First-principles data

Within a learned potential (on structures that it relaxed and DFT didn't), Ag2 Li1 O4 V1 (space group I$\bar{4}$) (ion: Ag, by: vacancy, directions: 3) is found to have a migration barrier for Ag by vacancies in all three directions, by a learned potential of 0.14 eV.